Calculated properties

Task: estimate the r2SCAN meta-GGA result for CuMgIn4S8 (R3m).
Answer: average net Bader charge per Cu atom 0.71 e, average net Bader charge per Mg atom 1.70 e, average net Bader charge per In atom 1.44 e and average net Bader charge per S atom -1.02 e

Task: estimate the r²SCAN+rVV10 result for BaAu2AlSe4 (I222, No. 23).
Answer: average net Bader charge per Ba atom 1.49 e, average net Bader charge per Au atom 0.06 e, average net Bader charge per Al atom 2.22 e and average net Bader charge per Se atom -0.96 e

Task: estimate the r2SCAN meta-GGA result for Ac2FeN3 (Immm, No. 71).
Answer: average net Bader charge per Fe atom 1.03 e, average net Bader charge per Ac atom 1.97 e and average net Bader charge per N atom -1.66 e

Q: What does r²SCAN+rVV10 give for C18H18Cl2N2O2 (P-1, No. 2)?
A: The average net Bader charge per C atom is 0.10 e, the average net Bader charge per H atom is 0.20 e, the average net Bader charge per O atom is -1.23 e, the average net Bader charge per N atom is -1.20 e and the average net Bader charge per Cl atom is -0.29 e.

Task: estimate the r²SCAN+rVV10 result for RbBePaSe4 (P2_1/m, No. 11).
Answer: average net Bader charge per Rb atom 0.83 e, average net Bader charge per Be atom 1.62 e, average net Bader charge per Pa atom 2.18 e and average net Bader charge per Se atom -1.16 e

Q: What does r²SCAN+rVV10 give for K2TlCdCl5 (Immm, No. 71)?
A: The average net Bader charge per K atom is 0.86 e, the average net Bader charge per Tl atom is 0.81 e, the average net Bader charge per Cd atom is 1.21 e and the average net Bader charge per Cl atom is -0.75 e.

Q: What does r2SCAN meta-GGA give for ordered Zr0.8Ti0.2 (Ibam, No. 72)?
A: The average net Bader charge per Zr atom is 0.04 e and the average net Bader charge per Ti atom is -0.18 e.

Q: What does r2SCAN meta-GGA give for ordered BaMg0.5Zn1.5Sn2 (P-4m2, No. 115)?
A: The average net Bader charge per Ba atom is 1.25 e, the average net Bader charge per Mg atom is 1.48 e, the average net Bader charge per Zn atom is -0.11 e and the average net Bader charge per Sn atom is -0.91 e.

Task: estimate the r²SCAN+rVV10 result for C6H12Li2O12S2 (P-1, No. 2).
Answer: average net Bader charge per Li atom 0.92 e, average net Bader charge per H atom 0.54 e, average net Bader charge per C atom 0.15 e, average net Bader charge per O atom -1.34 e and average net Bader charge per S atom 3.39 e

Task: estimate the r²SCAN+rVV10 result for RbPdPuTe3 (P2_1/m, No. 11).
Answer: average net Bader charge per Rb atom 0.79 e, average net Bader charge per Pd atom -0.21 e, average net Bader charge per Pu atom 1.59 e and average net Bader charge per Te atom -0.72 e

Task: estimate the r2SCAN meta-GGA result for Ba4AlNbO8 (P21/c).
Answer: average net Bader charge per Ba atom 1.57 e, average net Bader charge per Al atom 2.53 e, average net Bader charge per Nb atom 2.80 e and average net Bader charge per O atom -1.45 e

Task: estimate the r2SCAN meta-GGA result for La3Mg5 (Cmmm, No. 65).
Answer: average net Bader charge per La atom 0.58 e and average net Bader charge per Mg atom -0.35 e

Q: What does r2SCAN meta-GGA give for ScTi2InC (P4/mmm, No. 123)?
A: The average net Bader charge per Sc atom is 1.51 e, the average net Bader charge per Ti atom is 1.28 e, the average net Bader charge per In atom is -1.73 e and the average net Bader charge per C atom is -2.35 e.

Q: What does r2SCAN meta-GGA give for U2NpN6 (C2/m)?
A: The average net Bader charge per U atom is 2.59 e, the average net Bader charge per Np atom is 2.43 e and the average net Bader charge per N atom is -1.27 e.

Q: What does r2SCAN meta-GGA give for ZrNiZn4 (Pmma, No. 51)?
A: The average net Bader charge per Zr atom is 1.52 e, the average net Bader charge per Ni atom is -0.73 e and the average net Bader charge per Zn atom is -0.20 e.

Task: estimate the r²SCAN+U result for YTi2O5 (Pmmn, No. 59).
Answer: average net Bader charge per Y atom 2.28 e, average net Bader charge per Ti atom 2.16 e and average net Bader charge per O atom -1.32 e

Q: What does r2SCAN meta-GGA give for Pt9AuSn2 (P4/mmm, No. 123)?
A: The average net Bader charge per Pt atom is -0.29 e, the average net Bader charge per Au atom is 0.03 e and the average net Bader charge per Sn atom is 1.27 e.

Q: What does r2SCAN meta-GGA give for SrAgZn2 (Pmn21)?
A: The average net Bader charge per Sr atom is 1.36 e, the average net Bader charge per Ag atom is -0.72 e and the average net Bader charge per Zn atom is -0.32 e.

Task: estimate the r2SCAN meta-GGA result for TbNi2B2 (C2/c, No. 15).
Answer: average net Bader charge per Tb atom 1.65 e, average net Bader charge per Ni atom -0.30 e and average net Bader charge per B atom -0.53 e

Task: estimate the r2SCAN meta-GGA result for TiRhSn (P6_3/mmc, No. 194).
Answer: average net Bader charge per Ti atom 1.23 e, average net Bader charge per Rh atom -1.22 e and average net Bader charge per Sn atom -0.01 e

Q: What does r2SCAN meta-GGA give for Li2Mg3Cl8 (C2/m, No. 12)?
A: The average net Bader charge per Li atom is 0.92 e, the average net Bader charge per Mg atom is 1.74 e and the average net Bader charge per Cl atom is -0.88 e.

Task: estimate the r2SCAN meta-GGA result for Ca2ZnGa (Amm2, No. 38).
Answer: average net Bader charge per Ca atom 1.32 e, average net Bader charge per Zn atom -1.20 e and average net Bader charge per Ga atom -1.43 e

Q: What does r2SCAN meta-GGA give for YIrAl11 (C2/m)?
A: The average net Bader charge per Y atom is 1.57 e, the average net Bader charge per Ir atom is -5.34 e and the average net Bader charge per Al atom is 0.34 e.

Q: What does r2SCAN meta-GGA give for CaIr2Ga3 (Cmcm, No. 63)?
A: The average net Bader charge per Ca atom is 1.42 e, the average net Bader charge per Ir atom is -1.19 e and the average net Bader charge per Ga atom is 0.32 e.

Task: estimate the r²SCAN+rVV10 result for Ba6AuI3Br2 (C2/m, No. 12).
Answer: average net Bader charge per Ba atom 1.20 e, average net Bader charge per Au atom -2.18 e, average net Bader charge per I atom -1.01 e and average net Bader charge per Br atom -1.00 e

Task: estimate the r2SCAN meta-GGA result for Zr4AuInC2 (P-6m2, No. 187).
Answer: average net Bader charge per Zr atom 1.67 e, average net Bader charge per Au atom -1.31 e, average net Bader charge per In atom -0.96 e and average net Bader charge per C atom -2.21 e

Q: What does r2SCAN meta-GGA give for Zr4CoZn3 (P4/mmm, No. 123)?
A: The average net Bader charge per Zr atom is 1.15 e, the average net Bader charge per Co atom is -1.29 e and the average net Bader charge per Zn atom is -1.10 e.

Task: estimate the r²SCAN+rVV10 result for K8Bi2Po (Immm).
Answer: average net Bader charge per K atom 0.71 e, average net Bader charge per Bi atom -2.06 e and average net Bader charge per Po atom -1.57 e

Q: What does r2SCAN meta-GGA give for Y3Mg2RhIr2In (Amm2, No. 38)?
A: The average net Bader charge per Y atom is 1.65 e, the average net Bader charge per Mg atom is 1.44 e, the average net Bader charge per Rh atom is -2.58 e, the average net Bader charge per Ir atom is -2.60 e and the average net Bader charge per In atom is -0.06 e.

Q: What does r2SCAN meta-GGA give for ZrZn11Al (C2/m, No. 12)?
A: The average net Bader charge per Zr atom is 1.41 e, the average net Bader charge per Zn atom is -0.23 e and the average net Bader charge per Al atom is 1.11 e.

Q: What does r2SCAN meta-GGA give for Sc3AuN (Pm-3m)?
A: The average net Bader charge per Sc atom is 1.61 e, the average net Bader charge per Au atom is -2.81 e and the average net Bader charge per N atom is -2.01 e.

Task: estimate the r2SCAN meta-GGA result for ordered Cd0.75Zn0.25S (P-43m, No. 215).
Answer: average net Bader charge per Cd atom 0.93 e, average net Bader charge per Zn atom 0.98 e and average net Bader charge per S atom -0.94 e